Calculations on the (110) cubic IrV$_2$Ti surface [F$\bar{4}$3m] (8.5 Å film) with r2SCAN+D3(BJ)-ATM+SOC yield a N(E) within ~0.2 eV of E$_F$ of 1.094 states/eV per atom.